Relaxed structures from a DFT study of these cases:
- C on O's site with added H near the interface of amorphous HfO2 on amorphous InGa3Zn2O8
- C on O's site near the interface of amorphous HfO2 on amorphous InGa3Zn2O8

They can include metastable forms and reference structures, such as a clean host or a free molecule. Learned potentials proposed many of the starting structures, and made any amorphous part.

A periodic cell (CGa30HHf40In10O159Zn20, charge +2, net moment 1 μB), relaxed in r2SCAN:
261
Lattice="11 0 0 0 11 0 0 0 25.96" pbc="T T T"
O 6.336 8.394 0.011
Ga 0.877 4.882 0.217
O 0.636 1.359 0.364
Ga 1.84 9.366 0.547
O 4.314 0.001 0.671
O 4.528 5.762 0.724
O 0.633 8.001 0.785
O 3.483 8.475 0.934
Zn 4.773 1.911 0.99
O 10.278 5.849 0.961
In 9.738 2.458 1.091
O 7.687 9.985 1.347
Zn 7.281 0.873 1.749
O 1.846 5.535 1.708
O 7.197 5.89 1.705
Zn 7.102 7.991 1.815
In 9.775 9.855 1.85
O 1.013 10.372 1.901
Ga 1.398 1.318 2.117
O 6.224 2.62 2.147
Zn 5.74 4.585 2.075
Ga 4.532 9.778 2.112
O 3.156 2.046 2.17
Ga 0.506 6.791 2.292
O 9.082 7.81 2.331
O 0.596 3.064 2.388
O 9.336 0.889 2.487
O 8.887 3.729 2.547
Ga 8.898 5.606 2.536
In 3.477 6.796 2.475
Zn 2.624 3.862 2.692
O 5.27 8.081 2.885
O 5.781 0.051 3.03
O 1.678 7.876 3.217
O 4.263 4.894 3.353
O 3.326 10.176 3.445
Zn 7.566 2.865 3.631
O 10.576 5.804 3.579
Zn 4.059 1.016 3.672
Ga 1.475 9.706 3.696
Ga 0.172 4.075 3.914
O 1.163 0.774 4.032
O 10.336 9.656 4.005
O 8.137 6.066 4.285
In 10.09 0.807 4.519
In 9.129 7.922 4.496
Ga 6.752 10.612 4.508
O 1.907 4.339 4.572
Ga 5.546 7.824 4.739
O 7.165 8.853 4.702
O 3.532 6.922 4.812
O 8.028 0.939 4.961
O 10.211 2.955 5.023
O 6.617 3.533 5.108
Ga 3.522 5.061 5.121
O 3.711 1.875 5.292
Ga 7.24 5.16 5.574
O 1.702 9.5 5.592
O 5.887 6.375 5.785
In 1.948 1.077 6.007
Ga 2.835 8.143 5.974
O 5.921 0.148 6.066
Zn 5.088 2.837 6.147
O 9.873 7.836 6.443
O 4.63 8.652 6.365
O 10.82 0.293 6.597
Zn 0.07 9.31 6.686
Ga 7.505 1.057 6.785
Ga 10.474 3.313 6.807
O 4.085 4.488 6.787
O 1.137 2.611 7.196
O 10.52 5.105 7.166
Ga 4.782 10.299 7.194
O 7.976 5.129 7.286
O 3.099 0.009 7.534
Zn 5.681 7.117 7.527
O 2.065 7.513 7.534
O 6.334 2.257 7.572
O 9.129 2.257 7.626
Zn 1.103 5.866 7.583
Ga 9.125 6.593 7.605
O 8.336 10.706 7.827
O 7.472 7.616 8.111
Ga 9.944 0.568 8.274
In 7.695 3.552 8.689
Ga 4.162 4.574 8.678
O 0.395 9.822 8.728
O 5.819 10.207 8.72
Ga 7.495 9.299 8.812
Zn 1.764 2.428 8.938
O 4.514 6.618 9.02
Ga 2.198 10.366 9.019
Zn 5.48 1.417 9.117
O 3.753 2.758 9.091
O 2.281 5.402 9.11
O 10.112 6.904 9.235
Ga 2.789 7.367 9.295
O 5.947 4.542 9.417
O 3.408 9.132 9.637
Ga 10.7 8.632 10.026
O 1.93 0.791 10.139
O 9.843 0.892 10.141
O 7.143 1.954 10.088
O 0.504 3.221 10.197
O 8.867 9.254 10.181
O 8.742 4.159 10.476
In 6.155 6.336 10.477
O 1.361 7.702 10.544
Ga 1.431 4.721 10.614
Ga 9.492 5.837 10.635
O 6.308 8.492 10.587
O 4.856 0.578 10.728
Ga 4.894 9.744 10.667
Ga 8.196 0.751 11.001
In 3.492 2.022 11.159
Zn 0.413 0.397 11.294
O 3.015 4.079 11.316
O 8.066 6.704 11.32
Zn 6.795 3.188 11.609
O 0.033 5.423 11.631
Ga 7.883 8.612 11.673
In 10.06 3.073 11.829
O 0.103 9.544 11.813
O 5.239 5.515 12.228
O 7.509 10.546 12.218
Ga 1.308 8.061 12.409
O 4.511 9.295 12.444
O 8.251 1.99 12.484
C 5.499 4.21 12.664
O 0.218 1.599 12.786
O 2.327 6.441 12.898
O 3.05 1.109 12.967
Ga 3.398 4.805 12.956
O 10.719 7.535 13.403
O 7.745 8.239 13.474
O 1.719 3.914 13.607
Zn 5.934 8.869 13.621
Zn 3.385 10.306 13.58
O 9.929 4.107 13.716
Zn 10.28 9.542 13.702
Hf 0.334 5.581 13.775
H 7.304 4.894 13.958
O 2.153 8.756 13.998
Hf 7.484 0.76 14.064
Hf 1.694 2.007 14.074
O 5.839 1.893 14.734
O 4.053 5.338 14.663
Zn 8.753 7.249 14.712
Hf 3.241 7.17 14.796
O 8.909 10.555 14.759
O 7.259 4.717 14.911
O 0.412 10.613 14.94
Hf 5.236 3.804 15.1
O 5.049 7.968 15.079
O 8.642 2.056 15.239
O 6.11 10.46 15.178
O 1.591 5.973 15.329
O 9.986 5.934 15.448
O 3.432 2.651 15.529
O 3.142 10.751 15.497
Hf 9.139 4.002 15.681
O 0.745 1.95 15.857
Hf 10.042 0.774 16.027
Hf 4.693 0.836 16.191
Hf 1.519 9.552 16.247
O 7.856 7.668 16.386
O 2.732 7.896 16.644
Hf 6.174 8.868 16.602
O 10.906 8.1 16.718
O 10.948 4.096 16.892
Hf 0.562 6.183 17.008
O 5.576 4.136 17.05
Hf 1.927 3.026 17.197
O 8.373 4.486 17.454
O 10.19 10.415 17.51
O 6.044 1.304 17.627
O 5.422 7.331 17.748
O 9.583 1.908 17.802
Hf 9.153 8.53 17.841
O 4.866 9.944 17.775
O 3.552 1.913 17.913
O 7.52 9.777 17.938
O 2.119 10.234 17.949
O 2.113 4.915 17.969
Hf 6.822 5.785 17.957
Hf 3.614 8.219 18.524
O 1.093 1.938 18.642
Hf 5.335 2.933 18.815
Hf 10.067 3.719 18.845
O 10.696 5.821 18.848
O 8.199 6.956 18.85
O 1.636 7.655 19.045
Hf 10.105 0.535 19.241
Hf 6.487 0.085 19.3
Hf 2.716 0.598 19.387
O 6.043 4.886 19.486
O 10.125 8.502 19.598
O 3.773 6.525 19.701
O 6.966 2.2 19.816
Hf 1.761 5.741 19.92
O 4.695 1.015 20.012
O 8.766 4.568 20.092
O 3.323 9.553 20.119
O 0.777 10.89 20.2
O 8.423 10.901 20.155
O 0.668 4.016 20.298
O 9.858 2.195 20.434
O 4.217 3.493 20.43
Hf 9.466 6.505 20.484
Hf 0.923 8.872 20.602
O 6.195 9.815 20.944
O 2.387 1.706 21.16
Hf 4.709 5.376 21.221
Hf 7.676 3.337 21.35
O 0.402 6.844 21.279
O 8.143 7.736 21.403
Hf 0.566 2.388 21.529
O 2.624 5.604 21.748
Hf 4.407 9.108 21.905
Hf 8.151 9.684 21.856
Hf 4.244 2.082 22.039
O 6.627 4.942 22
O 5.319 7.233 22.014
O 10.322 9.542 21.97
O 2.317 8.472 22.143
O 9.112 5.607 22.383
O 4.251 0.025 22.535
O 6.262 2.195 22.506
O 4.249 4.031 22.916
O 8.73 2.835 22.99
Hf 7.245 6.704 22.953
O 0.487 3.542 23.129
Hf 1.649 6.793 23.102
O 0.451 0.991 23.219
O 7.222 8.749 23.513
O 8.713 10.794 23.532
Hf 10.713 10.21 23.799
Hf 9.652 4.439 23.931
O 3.19 1.765 24.041
O 0.332 8.237 23.969
O 4.303 8.97 24.031
Hf 7.123 2.22 24.432
O 3.137 6.405 24.396
O 0.331 5.824 24.523
O 5.825 6.001 24.471
Hf 3.939 10.91 24.577
O 6.083 0.339 24.685
Hf 1.279 2.234 24.663
O 8.555 6.51 24.666
Hf 4.156 4.518 24.825
O 1.928 10.314 24.947
O 8.044 3.931 25.121
Hf 7.513 10 25.181
O 5.433 3.028 25.41
Hf 10.216 7.394 25.421
Hf 4.666 7.492 25.373
O 10.692 3.526 25.537
O 2.341 3.87 25.49
O 9.631 9.435 25.553
Zn 7.223 5.518 25.811
O 8.216 1.272 25.898

A periodic cell (CGa30HHf40In10O159Zn20, charge +3), relaxed in r2SCAN:
261
Lattice="11 0 0 0 11 0 0 0 25.96" pbc="T T T"
O 6.313 8.406 0.009
Ga 0.845 4.931 0.19
O 0.589 1.429 0.462
Ga 1.805 9.389 0.555
O 4.347 10.963 0.656
O 4.502 5.757 0.764
O 0.563 8.056 0.813
O 3.434 8.476 0.926
Zn 4.812 1.865 0.957
O 10.252 5.869 0.963
In 9.667 2.456 1.052
O 7.694 9.967 1.361
O 1.81 5.606 1.674
O 7.192 5.872 1.726
Zn 7.281 0.855 1.772
Zn 7.112 7.973 1.787
In 9.774 9.845 1.868
O 0.996 10.384 1.931
Zn 5.71 4.579 2.048
O 3.178 1.979 2.108
Ga 4.52 9.78 2.109
Ga 1.392 1.329 2.175
O 6.199 2.625 2.166
Zn 2.665 3.859 2.292
Ga 0.443 6.828 2.299
In 3.434 6.823 2.445
O 9.088 7.801 2.357
O 9.342 0.894 2.487
O 8.875 3.693 2.539
Ga 8.905 5.564 2.549
O 0.791 3.152 2.567
O 5.271 8.088 2.824
O 5.775 0.058 3.018
O 1.641 7.882 3.237
O 4.12 4.775 3.294
O 3.325 10.19 3.459
Zn 7.521 2.899 3.64
O 10.579 5.791 3.59
Zn 4.074 1.048 3.67
Ga 1.475 9.709 3.708
O 1.139 0.75 4.059
Ga 0.318 4.155 4.06
O 10.274 9.66 4.056
O 8.142 6.038 4.295
In 10.054 0.822 4.521
In 9.071 7.916 4.51
Ga 6.729 10.599 4.496
O 3.592 6.918 4.697
Ga 5.502 7.804 4.67
O 7.112 8.838 4.727
O 7.997 0.929 4.969
O 10.266 2.974 5.048
O 1.765 4.694 5.148
Ga 3.595 5.041 5.067
O 3.644 2.005 5.231
O 6.616 3.543 5.166
Ga 7.264 5.176 5.619
O 1.649 9.424 5.594
O 5.829 6.315 5.709
Ga 2.741 8.023 5.9
O 5.834 0.187 6.003
In 1.929 1.106 5.988
Zn 5.059 2.832 6.178
O 4.533 8.662 6.275
O 9.808 7.775 6.468
O 10.786 0.285 6.598
Zn 10.988 9.28 6.608
Ga 7.427 1.045 6.774
Ga 10.427 3.243 6.848
O 3.979 4.491 6.831
Zn 1.64 5.195 7.101
Ga 4.707 10.305 7.121
O 1.136 2.607 7.235
O 8.123 5.124 7.277
O 10.753 4.951 7.411
O 2.055 7.176 7.382
Zn 5.404 7.182 7.352
O 3.025 10.995 7.443
O 6.293 2.241 7.606
O 9.072 2.201 7.618
Ga 9.524 6.339 7.56
O 8.247 10.671 7.807
Ga 9.876 0.486 8.25
O 7.125 7.638 8.178
In 7.69 3.532 8.672
Ga 4.2 4.547 8.743
O 0.307 9.69 8.657
O 5.693 10.306 8.668
Ga 7.359 9.341 8.822
Zn 1.806 2.344 8.927
O 4.414 6.585 8.936
Ga 2.123 10.204 8.86
Zn 5.429 1.421 9.206
O 3.776 2.726 9.156
O 2.321 5.23 9.223
Ga 2.62 7.212 9.19
O 6.011 4.629 9.341
O 9.891 6.85 9.343
O 3.35 8.997 9.476
In 6.334 6.636 9.89
O 1.918 0.602 9.987
Ga 10.635 8.544 10.014
O 9.802 0.872 10.096
O 8.845 9.193 10.15
O 7.02 2.137 10.197
O 9.061 3.905 10.386
O 1.271 7.648 10.516
O 6.365 8.704 10.564
Ga 4.74 9.723 10.61
O 1.107 2.89 10.685
Ga 9.599 5.625 10.664
O 4.776 0.54 10.803
Ga 1.727 4.604 10.861
Ga 8.184 1.007 11.024
Zn 0.435 0.343 11.144
In 3.294 1.916 11.18
O 7.907 6.242 11.329
O 3.454 4.08 11.501
Zn 7.238 3.593 11.63
O 0.15 5.238 11.626
Ga 7.871 8.994 11.708
O 0.072 9.493 11.822
O 5.729 6.197 12.026
In 10.325 2.974 12.055
C 7.021 5.482 12.208
O 7.552 10.751 12.22
O 4.399 9.078 12.339
Ga 1.226 8.001 12.427
Ga 4.066 5.414 12.508
O 8.256 2.131 12.552
O 2.523 6.471 12.752
O 2.927 0.923 12.928
O 0.05 1.186 12.876
H 7.327 5.669 13.231
Zn 5.807 8.089 13.229
O 10.729 7.261 13.304
O 7.738 8.149 13.283
O 1.281 3.55 13.451
Zn 10.354 10.329 13.458
Zn 3.46 10.152 13.58
O 9.655 4.202 13.657
Hf 0.303 5.36 13.814
Hf 7.405 0.85 14.116
O 2.082 8.63 14.079
Hf 1.709 1.79 14.231
O 4.286 5.272 14.315
Zn 9.12 7.52 14.55
O 8.886 10.667 14.722
O 5.708 1.956 14.796
Hf 3.192 7.045 14.797
O 5.013 7.912 14.965
O 0.424 10.687 15.037
O 6.973 4.634 15.149
O 6.126 10.524 15.226
O 8.54 2.111 15.326
O 1.664 5.746 15.298
Hf 5.154 3.802 15.357
O 3.07 10.795 15.408
O 3.188 2.725 15.532
O 10.013 5.873 15.484
Hf 8.8 4.131 15.595
O 0.638 1.957 15.942
Hf 9.961 0.838 16.119
O 8.042 7.885 16.146
Hf 1.481 9.479 16.231
Hf 4.694 0.651 16.277
Hf 6.24 8.812 16.439
O 2.726 7.798 16.625
O 10.939 8.059 16.7
O 10.93 4.061 16.983
Hf 0.546 6.09 16.991
Hf 1.858 3.002 17.239
O 5.286 4.134 17.266
O 8.328 4.432 17.541
O 10.144 10.401 17.539
O 5.493 7.286 17.645
O 4.811 9.882 17.552
O 6.026 1.279 17.68
Hf 9.142 8.532 17.808
O 3.505 1.844 17.923
O 9.51 1.864 17.887
O 2.133 10.169 17.922
O 2.119 4.909 17.972
O 7.447 9.708 17.955
Hf 6.774 5.689 18.058
Hf 3.649 8.176 18.477
O 1.043 1.837 18.688
Hf 10.01 3.702 18.834
O 10.701 5.836 18.849
O 8.176 6.938 18.768
Hf 5.255 2.838 18.918
O 1.682 7.641 19.076
Hf 6.543 0.072 19.327
Hf 10.152 0.519 19.285
Hf 2.694 0.538 19.394
O 6.092 4.774 19.617
O 10.116 8.461 19.594
O 3.833 6.476 19.661
O 6.962 2.151 19.861
Hf 1.775 5.721 19.903
O 4.681 0.995 20.031
O 8.768 4.583 20.138
O 3.439 9.516 20.063
O 0.814 10.806 20.222
O 8.444 10.868 20.158
O 0.673 4.008 20.285
O 9.863 2.174 20.478
O 4.138 3.483 20.48
Hf 9.457 6.516 20.471
Hf 0.898 8.813 20.594
O 6.203 9.827 20.966
O 2.359 1.665 21.18
Hf 7.632 3.355 21.348
Hf 4.698 5.369 21.259
O 0.388 6.818 21.297
O 8.095 7.721 21.377
Hf 0.568 2.426 21.545
O 2.631 5.633 21.743
Hf 4.41 9.104 21.888
Hf 8.143 9.671 21.863
O 5.305 7.231 22.033
O 10.29 9.518 21.98
Hf 4.197 2.07 22.073
O 6.603 4.939 22.085
O 2.321 8.475 22.119
O 9.112 5.647 22.41
O 4.222 0.015 22.544
O 6.22 2.208 22.52
O 4.205 4.03 22.944
O 8.699 2.861 22.987
Hf 7.244 6.707 22.967
Hf 1.649 6.811 23.098
O 0.498 3.555 23.171
O 0.416 1.014 23.262
O 7.228 8.745 23.526
O 8.686 10.814 23.527
Hf 10.681 10.222 23.789
Hf 9.637 4.443 23.929
O 0.355 8.263 23.988
O 4.267 8.96 24.039
O 3.171 1.775 24.068
Hf 7.106 2.219 24.417
O 3.115 6.387 24.418
O 0.318 5.846 24.518
O 5.804 5.994 24.51
Hf 3.922 10.9 24.577
O 6.065 0.347 24.669
Hf 1.261 2.224 24.708
O 8.534 6.506 24.692
Hf 4.142 4.517 24.839
O 1.895 10.383 24.985
O 8.063 3.903 25.162
Hf 7.497 10.01 25.186
O 5.436 3.037 25.418
Hf 10.197 7.414 25.407
Hf 4.648 7.498 25.375
O 9.604 9.446 25.534
O 10.685 3.546 25.557
O 2.341 3.858 25.592
Zn 7.222 5.494 25.825
O 8.178 1.249 25.907

A periodic cell (CGa30HHf40In10O159Zn20, charge +3), relaxed in r2SCAN:
261
Lattice="11 0 0 0 11 0 0 0 25.96" pbc="T T T"
O 6.331 8.354 0
Ga 0.864 4.83 0.206
O 0.604 1.284 0.376
Ga 1.832 9.32 0.556
O 4.524 5.723 0.712
O 0.639 7.94 0.74
O 4.317 10.966 0.654
O 10.258 5.807 0.932
O 3.486 8.449 0.909
Zn 4.773 1.875 0.988
In 9.713 2.421 1.084
O 7.686 9.944 1.344
Zn 7.269 0.84 1.737
O 1.836 5.486 1.686
O 7.209 5.871 1.687
Zn 7.107 7.964 1.804
In 9.78 9.833 1.856
O 1.017 10.316 1.926
Ga 1.396 1.269 2.122
O 6.223 2.61 2.138
Zn 5.744 4.568 2.086
Ga 4.526 9.761 2.101
O 3.154 2.001 2.16
Ga 0.512 6.766 2.263
O 9.101 7.793 2.317
O 0.59 3.013 2.354
O 9.329 0.86 2.485
Ga 8.911 5.582 2.523
In 3.47 6.764 2.452
O 8.897 3.704 2.553
Zn 2.65 3.822 2.672
O 5.255 8.064 2.851
O 5.783 0.048 3.014
O 1.705 7.848 3.156
O 4.257 4.901 3.35
O 10.596 5.78 3.547
O 3.347 10.153 3.465
Zn 7.566 2.835 3.625
Zn 4.063 1.002 3.685
Ga 1.512 9.651 3.732
Ga 0.188 4.056 3.852
O 1.191 0.74 4.048
O 10.323 9.651 4.025
O 8.183 6.061 4.269
In 10.11 0.809 4.514
O 1.917 4.258 4.537
In 9.092 7.944 4.482
Ga 6.774 10.645 4.493
Ga 5.483 7.859 4.699
O 7.128 8.874 4.69
O 8.048 0.979 4.947
O 3.502 6.91 4.857
O 10.274 2.966 5.02
O 6.624 3.563 5.083
Ga 3.474 5.054 5.119
O 3.728 1.942 5.266
Ga 7.244 5.185 5.535
O 1.66 9.335 5.606
O 5.91 6.413 5.713
O 5.939 0.225 6.032
In 1.954 1.197 6.002
Zn 5.104 2.887 6.146
Ga 2.808 8.042 6.111
O 4.628 8.673 6.364
O 9.766 7.904 6.457
O 10.876 0.353 6.577
Zn 0.021 9.35 6.652
Ga 7.519 1.113 6.781
Ga 10.549 3.396 6.773
O 4.065 4.519 6.8
Ga 4.798 10.357 7.136
O 1.172 2.685 7.274
O 10.562 5.135 7.311
O 7.937 5.223 7.288
O 3.101 0.011 7.41
Zn 5.724 7.224 7.401
O 9.199 2.314 7.561
O 6.385 2.375 7.555
Ga 9.167 6.613 7.609
O 2.159 7.418 7.724
O 8.387 10.769 7.809
Zn 0.96 5.955 8.23
Ga 10.004 0.644 8.258
O 7.433 7.65 8.284
In 7.85 3.594 8.633
O 0.457 9.821 8.646
Ga 4.058 4.696 8.674
O 5.819 10.392 8.667
O 4.672 6.533 8.899
Ga 7.524 9.441 8.877
Ga 2.257 10.322 8.895
Zn 1.828 2.601 8.987
Zn 5.555 1.538 9.133
O 3.864 2.921 9.146
O 10.28 6.909 9.188
Ga 2.951 7.402 9.462
O 2.438 5.491 9.588
O 3.552 9.177 9.596
O 2.012 0.78 9.946
O 7.378 1.873 9.907
O 6.324 4.535 9.926
Ga 10.798 8.706 9.998
O 10.059 1.054 10.114
O 9.029 9.314 10.111
In 6.448 6.663 10.177
O 9.082 4.074 10.42
Ga 9.676 5.834 10.627
O 1.419 7.854 10.601
O 6.543 8.882 10.557
Ga 4.971 9.96 10.644
O 4.949 0.803 10.8
O 1.374 3.178 10.769
Ga 8.423 0.925 11.055
In 3.37 2.056 11.174
O 8.281 6.816 11.2
Zn 0.649 0.422 11.253
Zn 7.065 3.356 11.265
Ga 2.029 4.873 11.41
O 0.12 5.325 11.642
Ga 8.101 8.745 11.698
O 3.721 4.049 11.795
O 5.141 6.749 11.833
In 10.463 3.174 11.875
O 0.117 9.619 11.859
O 8.171 10.633 12.331
O 4.65 9.54 12.409
O 7.78 2.128 12.516
Ga 4.983 5.106 12.53
Ga 1.149 8.088 12.479
O 2.619 0.912 12.745
H 7.803 5.036 12.819
O 2.158 6.33 12.816
O 10.831 1.343 12.855
C 6.852 4.67 13.241
Zn 5.726 8.142 13.152
O 1.252 3.623 13.392
O 10.64 7.402 13.377
O 7.643 8.188 13.387
Zn 10.065 10.425 13.368
Zn 3.395 10.285 13.531
O 9.674 4.195 13.683
Hf 0.274 5.485 13.802
O 2.152 8.662 14.025
Hf 7.319 0.858 14.142
Hf 1.515 1.808 14.137
O 4.324 5.262 14.305
O 6.91 4.321 14.437
Zn 9.036 7.556 14.575
Hf 3.149 6.93 14.665
O 5.576 1.898 14.849
O 4.923 7.877 14.92
O 8.716 10.641 14.891
O 0.268 10.672 14.975
O 6.031 10.48 15.203
O 8.466 2.111 15.305
O 1.638 5.673 15.341
O 2.917 10.981 15.317
Hf 4.821 3.661 15.369
O 2.994 2.83 15.452
O 10.041 5.943 15.497
Hf 9.112 4.045 15.672
O 0.491 1.996 15.888
Hf 9.847 0.792 16.134
Hf 1.466 9.49 16.082
O 7.97 7.835 16.197
Hf 4.633 0.507 16.314
Hf 6.168 8.749 16.333
O 2.591 7.71 16.548
O 10.883 8.14 16.703
O 7.799 4.72 16.894
O 10.772 4.086 16.973
Hf 0.569 6.226 16.994
Hf 1.788 2.974 17.187
O 5.143 4.084 17.21
O 4.65 9.768 17.4
O 5.372 7.268 17.591
O 9.962 10.419 17.598
O 5.946 1.206 17.698
Hf 9.028 8.543 17.825
O 2.042 10.185 17.812
O 3.406 1.8 17.858
O 9.442 1.934 17.908
O 2.028 4.815 17.989
O 7.295 9.657 17.98
Hf 6.64 5.763 18.074
Hf 3.548 8.126 18.402
O 0.924 1.908 18.691
O 10.718 5.762 18.848
O 8.109 6.909 18.79
Hf 5.217 2.807 18.903
Hf 10.241 3.631 18.963
O 1.599 7.585 19.006
Hf 10.083 0.537 19.288
Hf 6.526 0.062 19.378
Hf 2.653 0.479 19.361
O 5.989 4.711 19.578
O 3.768 6.443 19.626
O 10.057 8.374 19.578
O 6.928 2.127 19.862
O 8.687 4.475 19.852
Hf 1.76 5.696 19.911
O 4.638 0.942 19.992
O 3.4 9.487 19.979
O 0.76 10.765 20.146
O 8.428 10.835 20.186
O 0.695 3.968 20.393
Hf 9.42 6.412 20.409
O 4.074 3.414 20.462
O 9.841 2.157 20.558
Hf 0.814 8.766 20.584
O 6.198 9.772 20.977
O 2.349 1.57 21.148
Hf 4.665 5.293 21.24
Hf 7.688 3.327 21.345
O 0.35 6.762 21.279
O 8.152 7.641 21.408
Hf 0.572 2.303 21.609
O 2.618 5.591 21.739
Hf 4.376 9.044 21.853
Hf 8.143 9.598 21.884
O 6.569 4.872 22.028
O 5.3 7.172 21.975
O 10.304 9.478 21.966
Hf 4.198 2.012 22.065
O 2.294 8.421 22.058
O 9.05 5.364 22.234
O 6.224 2.166 22.484
O 4.213 10.95 22.51
O 4.201 3.979 22.929
Hf 7.213 6.623 22.926
O 8.683 2.763 23.017
Hf 1.642 6.754 23.098
O 0.44 0.929 23.244
O 0.501 3.479 23.171
O 7.234 8.664 23.524
O 8.709 10.727 23.531
Hf 10.705 10.146 23.809
Hf 9.622 4.38 23.929
O 3.174 1.692 24.028
O 0.33 8.186 23.954
O 4.286 8.899 23.99
Hf 7.096 2.166 24.415
O 3.123 6.359 24.391
O 0.322 5.769 24.498
O 5.824 5.96 24.467
O 6.067 0.275 24.643
O 8.595 6.377 24.56
Hf 3.93 10.834 24.56
Hf 1.275 2.17 24.7
Hf 4.139 4.474 24.839
O 1.914 10.261 24.947
O 8.039 3.86 25.151
Hf 7.505 9.959 25.183
O 5.413 2.979 25.395
Hf 10.204 7.336 25.401
Hf 4.662 7.453 25.363
O 10.681 3.469 25.533
O 2.337 3.803 25.506
O 9.622 9.37 25.544
Zn 7.225 5.463 25.797
O 8.186 1.204 25.886
